Simulation summary

Task: estimate the DFT (PBEsol) result for a L21 InPd$_2$Gd(110) slab (t$_{film}$ = 9.5 Å).
Answer: total magnetic moment per atom 1.78 μ_B/atom

Q: What does DFT (PBEsol) give for Pt$_\text{Pd}$ in PdNbSi in Pnma (1/8 substitution)?
A: The substitutional energy is -0.36 eV.